Computed values

PBE predicts that ordered CaMg0.5Zn1.5O3 (R3) (biaxial ε∥ = -3%, (0001) plane) has a hole mass (harmonic mean over directions) of 1.895 m_e, an energy relative to the unstrained cell of 11.58 meV/atom and a mean in-plane stress, positive in tension of -4.488 GPa.
r2SCAN gives a sheet of SnSSe (uniaxially strained by +2.4% along a shortest lattice vector, transverse dimensions unchanged) a hole mass (harmonic mean over directions) of 0.424 m_e, an energy relative to the unstrained cell of 4.891 meV/atom and a uniaxial stress, positive in tension of 1.588 N/m.
PBEsol predicts that lithium niobate-type magnesium titanate has a hole mass (harmonic mean over directions) of 1.820 m_e, a shear modulus (Hill average) of 83.90 GPa, a Young's modulus (Hill average) of 216.3 GPa, an elastic constant C11 of 318.4 GPa and an elastic constant C12 of 128.3 GPa.
PBE predicts that ordered Sn0.25Si0.75S2 (C2) (+5.4% shear, axes [010] and [001]) (remark: doubtful) has a hole mass (harmonic mean over directions) of 0.954 m_e.
PBEsol predicts that YInN2 (R-3m) has a hole mass (harmonic mean over directions) of 0.605 m_e.
LDA gives ordered Sn0.2Si0.8C (I-4m2) (biaxial ε∥ = +1.5%, (100) plane) (remark: doubtful) a hole mass (harmonic mean over directions) of 0.542 m_e.
r2SCAN predicts that HfSiO4 (I-4m2) (remark: doubtful) has a hole mass (harmonic mean over directions) of 5.545 m_e.
PBEsol gives ordered Mg0.2Zn0.8S0.6Se0.4 (R3m) (biaxial ε∥ = -2.4%, (0001) plane) a hole mass (harmonic mean over directions) of 0.356 m_e, an energy relative to the unstrained cell of 10.84 meV/atom and a mean in-plane stress, positive in tension of -3.376 GPa.